Computed values

## amorphous InGaZnO_x (In/Ga/Zn molar ratio 2/1/3), O atom (neighbours Ga at 1.79 Å (which has 4 O), In at 2.13 Å (5 O), In at 2.17 Å (4 O); 2.68 Å from the defect) at an O vacancy (charge 0; the missing O was bonded to 1 In, 2 Ga and 1 Zn; nearest metals Ga at 1.5 Å, In at 1.9 Å, Zn at 2.0 Å, Ga at 2.4 Å and In at 3.2 Å)
HSE06 ΔSCF on r2SCAN geometries results
remark: not checked against measurements; a learned potential made the glass
ΔE_B(O 1s) with respect to the pristine-film O average: -0.35 eV

## polar dissociation of an isolated TiF(OH)2 molecule to TiF(OH)⁺ and OH⁻ by electron impact
B2GP-PLYP-D3(BJ)//ωB97X-D3(BJ) results
remark: not checked against measurements
minimum energy thermochemically required for the reaction at 0 K: 10.70 eV

## the reaction cyclo[CCHCHCHCHCH]* → cyclo[CCCHCHCHCH]* + H* on Rh(211)
rev-vdW-DF2 results
remark: not checked against measurements
reaction energy for separately adsorbed reactants and products: 0.13 eV

## bare Ge(100) slab with buckled Ge–Ge dimers in p(2×2) periodicity, reaction PCl3 → PCl2* + Cl*, in-plane cell area 1.28 nm², pressure of the gas 10 Pa
transition-state theory on optB88-vdW//r2SCAN+rVV10 results
remark: r2SCAN+rVV10 missed its lab check on sticking probabilities; a lower path may exist
Arrhenius E_a of the reaction from the adsorbed state at 250 °C: 0.15 eV
log10 of the first-order rate constant for reaction of the adsorbed species, in s⁻¹, at 250 °C: 11.5
log10 k_r (reverse reaction, k_r in s⁻¹) at 250 °C: -1.4
log10 of forward reaction events per site per second at 250 °C, disregarding the reverse reaction: 4.3

## amorphous InGaZnO_x (In/Ga/Zn molar ratio 2/2/1), O atom (bonded to 2 In and 1 Ga at 1.92 to 2.17 Å), quenched, defect-free, sample ID 6
r2SCAN with semicore states results
remark: such values missed their lab check; a learned potential made the glass
electric quadrupole coupling constant C_Q of the O-17 nucleus: 4.86 MHz

## clean TiN(100), reaction EtSH → SH* + C2H5* (EtSH = ethanethiol), 1.16 nm² supercell
r2SCAN+rVV10 results
transition-state Bader charge of the reacting C atom: -0.02 e
transition-state Bader charge of the reacting S atom: -0.39 e

## electron-impact ion-pair formation from gas-phase SiH2(NSi2H6) giving SiH(NSi2H6)⁺ and H⁻
r2SCAN-D4//ωB97X-D3(BJ) results
remark: not checked against measurements
minimum energy thermochemically required for the reaction at 0 K: 9.78 eV

## the Σ51 (551)[1-10] symmetric tilt grain boundary in fluorite NiSi2
r²SCAN results
remark: not checked against measurements
grain boundary energy: 0.737 J/m2
excess volume per unit area: 0.25 Å

## amorphous InGaZnO_x (In/Ga/Zn molar ratio 2/3/1), O atom (bonded to 2 Ga at 1.77 to 1.78 Å), quenched, defect-free, sample ID 1
r2SCAN with semicore states results
remark: such values missed their lab check; a learned potential made the glass
electric quadrupole coupling constant C_Q of the O-17 nucleus: -5.12 MHz

## clean Mo(110) single-crystal surface, ordered monolayer of the sulfonic acid C8H18O3S (R-SO3H → RSO3* + ½ H2, R = octyl), packing density 4.09 molecules/nm², 2 per supercell
rev-vdW-DF2 results
remark: this kind of calculation missed its lab check; such tilts were far too large
average tail tilt angle from the surface normal: 41.5 degrees

## intermediate in the aqueous cleavage of the In-P bond of In(OH)2(H2O)-PH2 (a cluster model of InP) by water, 2 further explicit waters, in pure water, hydrolysis; at this point: with the bond whole and no new group other than water on the metal
ωB97M-V/SMD//B3LYP-D4 results
Wiberg bond order between the central In and the leaving P: 0.44
IAO atomic charge at the In centre: 1.49 e
IAO charge on the leaving P: 0.20 e

## OH-terminated amorphous Al2O3 (7.2 OH nm⁻²), Mo(CO)6 adsorbed on a full inhibitor layer of hexafluoroacetylacetone (enol) (bound by Hhfac + OH* → C5HO2F6* + H2O; 2.7 per nm²), less one molecule per cell,, 1.11 nm² supercell
optB88-vdW//r2SCAN+rVV10 results
remark: not checked against measurements; one patch of a glass that a learned potential made; the slab has a lower form
molecular adsorption energy (negative if bound): -0.71 eV

## stepped Si(001)-(2×1) with rebonded SB steps, H-terminated except at the reaction site, reaction PCl3(g) → PCl2* + Cl* (dissociative adsorption) at two neighbouring rebonded atoms at a step's foot (bare Si and bare Si), 4.73 nm² surface cell
r2SCAN+rVV10 results
P-Si bond length of the newly formed bond in the product: 2.30 Å
Cl-Si bond length of the newly formed bond in the product: 2.09 Å

## clean RuAl(110), Cl atom (in Cl4Ta; bonded to Ta; one of 2 alike) of reacted TaCl5 (split into Cl4Ta (on Al and Ru) and Cl (on Al and Ru)), θ = 1.00 nm⁻²
r2SCAN on r2SCAN+rVV10 geometries results
remark: other products may be lower
Cl Bader charge (ground state): -0.57 e
Bader charge of Cl with the core hole (hole charge included): 0.03 e
adsorbate's uptake of Bader electrons in response to core ionisation (overstates the charge transfer): 0.76

## reduced-density amorphous InGaZnO4 (ρ = 5.24 g cm⁻³), In atom (with a share of the trapped electrons; neighbours O at 2.04, 2.13 and 2.22 Å; nearest metal In at 2.78 Å; 2.87 Å from the defect) at interstitial H (charge -1; as a hydroxyl; nearest metals Zn at 2.3 Å, Zn at 2.6 Å, In at 2.9 Å, In at 3.0 Å and In at 3.3 Å)
r²SCAN results
remark: such values missed their lab check, which had only other elements; a learned potential made the glass; metals trap two of the electrons, and in HSE06 such forms are almost never as stable as charge +1
C_Q(¹¹⁵In): -373 MHz
asymmetry η_Q of the quadrupole coupling tensor: 0.85

## gaseous GeHF, name: fluorogermylene
ωB97M-V without VV10//ωB97X-D3(BJ) results
remark: not checked against measurements
isotropic static electronic polarizability: 4.96 Å3

## uncovered (0001) face of ruthenium, surface Ru atom (bonded to 9 Ru, and to 2 C of the adsorbate; 0.1 Å above the adsorbate-free surface's top heavy atom) beside intact adsorbed C2H4, θ = 0.99 nm⁻²
r2SCAN on r2SCAN+rVV10 geometries results
Ru Bader charge (ground state): 0.11 e
Bader charge of Ru with the core hole (hole charge included): -0.18 e

## amorphous In-Ga-Zn oxide (In:Ga:Zn = 3:1:2), O atom (bonded to 3 In and 1 Zn at 2.02 to 2.27 Å), defect-free, quenched sample 5
LAK on r2SCAN geometries results
remark: such values missed their lab check; a learned potential made the glass
electric quadrupole coupling constant C_Q of the O-17 nucleus: -0.97 MHz

## OH-terminated amorphous SiO2 (4.1 OH nm⁻²), reaction [C4H10O3P]* + Ru(chd)(CO)3 → [C4H10O3P]Ru(chd)(CO)2* + CO (Ru(chd)(CO)3 = tricarbonyl(1,3-cyclohexadiene)ruthenium) at a full inhibitor layer of butylphosphonic acid (bound by BuPO3H2 + OH* → PC4H10O3* + H2O; 3.4 per nm²), in-plane cell area 1.45 nm², pressure of the gas 10 Pa
transition-state theory on r2SCAN+rVV10 results
remark: not checked against measurements; one patch of a glass that a learned potential made; the slab has a lower form; with estimated vibrations
−k_B d ln k_des/d(1/T) of the gaseous product at 250 °C: 0.20 eV
log₁₀ of the Arrhenius prefactor for desorption of the gaseous reaction product, in s⁻¹, at 250 °C: 13.5
base-10 logarithm of the product desorption rate constant in s⁻¹ at 250 °C: 11.5

## gas-phase reaction Mo(OtBu)5 → Mo(OtBu)4 + OtBu
a collision-limit estimate on ωB97M(2)//PBE0-D3(BJ) results
remark: not checked against measurements; a ground state's spin is unsure
log10 of an upper bound on the high-pressure rate constant in s⁻¹ at 200 °C: -9.5
log10 of an upper bound on the high-pressure rate constant in s⁻¹ at 300 °C: -4.3
log10 of an upper bound on the high-pressure rate constant in s⁻¹ at 400 °C: -0.6

## freestanding (001)-oriented HfO2 thin film 6 cation layers thick, cut from the ferroelectric orthorhombic Pca2_1 phase, polar axis ∥ c, H2O coverage of 1 per 26 Å² cell on each face, face signs from as-cut P
one-shot HSE06 on r2SCAN+rVV10 orbitals and geometries results
remark: the same calculation in r2SCAN+rVV10 missed its lab check; the film left that phase as it relaxed, and what it became depends on the search; rough, as the bare film leaves this phase
[E(slab + n H2O) − E(bare slab) − n E(H2O)]/n: -1.141 eV

## gaseous MgCl(NH2)⁺, doublet, cation of: amidochloromagnesium
ωB97X-D3(BJ) results
Hirshfeld partial charge on magnesium: 0.91 e
Hirshfeld partial charge on chlorine: -0.27 e
Hirshfeld charge on the NH2 ligand: 0.36 e
Hirshfeld atomic spin population of magnesium: 0.04
Hirshfeld atomic spin population of chlorine: 0.00
Hirshfeld spin population on the NH2 ligand: 0.96

## the gas-phase dissociation GaCl3(NH3) → GaCl2(NH3) + Cl
CCSD(T)//ωB97X-D3(BJ) results
remark: not checked against measurements
dissociation energy at 0 K: 4.53 eV

## interstitial N at the metastable form of the coincidence interface of Al3Sc(111) with N-terminated wurtzite AlN(000-1), interfacial solute density of one atom per 1.16 nm², 4:13 surface cells in coincidence at 13.9°, AlN side strained by 3.2% and 3.2%
GGA-PBEsol results
remark: the same calculation in r2SCAN missed its lab check; an idealized interface, with no sites tried inside the AlN; the clean interface may be only metastable; the fracture surfaces are metastable; the conductor would break within itself first; includes a transfer of charge that parted faces wouldn't have
solute-induced change in the work of separation per solute atom in the Rice-Wang model, solute on the AlN side after fracture (negative = embrittling): 1.72 eV

## amorphous ZrO2, reaction Zr-O + HCl → Zr-Cl + H-O of one molecule with one Zr-O bond, at one 1.94 Å bond picked for a low transition state and for a low product, with the attacked Zr bonded to 6 O, and the leaving O to 2 Zr at an angle of 150° to the bond
PBE0-D3(BJ) on r2SCAN+rVV10 geometries results
remark: the same calculation in r2SCAN+rVV10 missed its lab check on reaction energies; a learned potential made the glass; other bonds change too; the search is unsure in glasses with a metal; the molecule falls apart with no barrier; includes a lasting rearrangement of the glass
product-state energy with the free molecule plus empty glass as the zero of energy (negative = more stable): -0.58 eV

## amorphous Si3N4, surface groups: 4.3 NH2/nm² + 4.3 NH/nm², hydridodimethylaluminium adsorbed, in-plane cell area 1.16 nm², pressure of the gas 10 Pa
transition-state theory on optB88-vdW//r2SCAN+rVV10 results
remark: not checked against measurements; one patch of a glass that a learned potential made; the slab has a lower form
lg θ_eq for molecular adsorption at 250 °C, with no reactions considered: 0.0

## gaseous TiFCl⁻, doublet, anion of: chlorofluorotitanium
ωB97M-V//ωB97X-D3(BJ) results
remark: a ground state's spin is unsure
electronic energy of the quartet relative to the doublet: 0.29 eV

## AlHMe2 adsorbed on Si0.5Ge0.5(100)-(2×1), with one H on each dimer atom, adsorbed without dissociation, 0.82/nm²
ωB97M-V//r2SCAN+rVV10 results
remark: not checked against measurements; one random arrangement of the alloy; counts from the monomer, though the vapour can be largely dimers
ΔE_ads (negative means binding): -0.80 eV

## α-quartz germanium dioxide (space group P3121), Al incorporated on the Ge sublattice (Al_Ge), most stable geometry for each charge state
HSEsol results
remark: not checked against measurements
lowest principal value of the elastic dipole tensor for q = -1, E_F = E_VBM (positive = expansive): -0.6 eV
median eigenvalue of P_ij for q = -1 and E_F = E_v (positive = lattice expansion): 0.6 eV
P_1 in the -1 charge state for E_F = E_v (elastic dipole principal values ordered P_1 ≥ P_2 ≥ P_3, positive for dilatation of the crystal): 1.8 eV

## TiN(001)/a-SiO2/TiN(001) MIM structure with 1.7 added oxygen atoms per nm², N atom (bonded to 6 Ti at 2.01 to 2.13 Å; 3.0 Å from the defect's centre; 4.2 Å into the electrode from the electrode's outer plane) at an N vacancy (4.2 Å into the electrode from the electrode's outer plane) in a stack
LAK ΔSCF on r2SCAN geometries results
remark: atoms' shifts narrowly missed their lab check; one small model of the interface
N 1s binding energy relative to the Fermi level, calibrated to one measured line: 397.33 eV
N 1s BE shift vs. the mean BE inside the defect-free electrode: 0.16 eV

## Al substituting for Rh at the Σ3 (112)[1-10] symmetric tilt grain boundary in RhAl with the CsCl structure, lowest-energy configuration, 0.87 nm² per antisite atom
r²SCAN results
nearest-neighbor Al-Rh distance from the antisite atom: 2.47 Å
minimum Al-Al interatomic distance measured from the antisite atom: 2.65 Å
Bader atomic charge, Al antisite atom: 1.18 e
Voronoi volume of the Al antisite: 14.4 Å3

## subsurface interstitial O under the Si-terminated TaSi2(10-12) surface, the most weakly bound atom of an adsorbed layer of 4.9 O atoms/nm² (5 per cell), with the others left on the surface, most stable site up to 2.15 Å deep
BEEF-vdW on rescaled rev-vdW-DF2 geometries results
remark: the same calculation in rev-vdW-DF2 missed its lab check on pure metals
energy with respect to surface-adsorbed O: 1.01 eV